Simulation summary

| Formula | Symmetry | System | Functional | Remark | Result |
|---|---|---|---|---|---|
| MoSi₂ | No. 139 | vanadium on the molybdenum site | RPBE | not checked against measurements | relative formation energy of V (most stable site = 0) under extreme Mo-rich conditions, at which a native defect forms at no energy cost 1.73 eV; relative formation energy of V (most stable site = 0) under extreme Si-rich conditions, at which a native defect forms at no energy cost 0.00 eV; E_f − E_f,min for V sites at mid-range chemical potentials 0.00 eV |
| aqueous-phase oxidation by Cl₂ of the Si-H bond in silicon modeled as a SiH(SiH₃)₂-H cluster | - | oxidation in a single elementary step, 1 molar etchant, 3 more waters included explicitly | PBE0-D3(BJ)/SMD//B3LYP-D4 | this method missed its lab check | Gibbs energy change ΔG for forming the prereaction complex from the separated reactants at 25 °C 27.3 kJ/mol; Gibbs energy of the transition state relative to the separated reactants (Si-O forms, H-Cl forms, Si-H breaks, Cl-Cl breaks and 2 H transfers, 25 °C) 44.3 kJ/mol; Gibbs free energy change from the separated reactants to the product complex at 25 °C -291.1 kJ/mol |
| Cu | No. 225 | C_i–P_Cu defect pair, 108-site supercell, pair distance 1.75 Å, no shared host neighbors, C coordinated to 4 Cu | r2SCAN | not checked against measurements | E_bind (> 0 attractive, < 0 repulsive) 0.304 eV |
| NTa | No. 187 | WC-type crystal, [112̄3̄] shear loading on (112̄2), cell otherwise free to relax | PBEsol | - | shear force per unit deformed area at 21% shear strain 48.0 GPa; shear force per unit deformed area at 24.5% shear strain 50.6 GPa; shear force per unit deformed area at 28% shear strain 49.6 GPa; shear force per unit deformed area at 31.5% shear strain 37.7 GPa |